r2SCAN+rVV10 run on (101) surface of α-cristobalite SiO2 with a single-silanol density of 4.9 nm⁻², C atom (in C7H20HfN3; bonded to 2 H, N and C; one of 2 alike) of the adsorbed product of the step O-Hf(NEtMe)3* + MeNH2 → O-Hf(NHMe)(NEtMe)2* + HNEtMe (earlier: Hf(NEtMe)4 binds at O-H and loses NEtMe as HNEtMe), θ = 0.61 nm⁻² (remark: the product may have lower forms) finished: interatomic distance between bonded C and H atoms = 1.10 Å, interatomic distance between bonded C and N atoms = 1.46 Å, r(C-C) = 1.52 Å, height above the topmost non-hydrogen atom of the adsorbate-free surface = 2.1 Å
r2SCAN+rVV10 run on pristine ruthenium (0001) substrate, C atom (bonded to 3 H and C; one of 2 alike) of intact adsorbed SiMe3(NEt2), θ = 0.99 nm⁻² finished: interatomic distance between bonded C and H atoms = 1.09 Å, r(C-C) = 1.52 Å, height above the topmost non-hydrogen atom of the adsorbate-free surface = 4.0 Å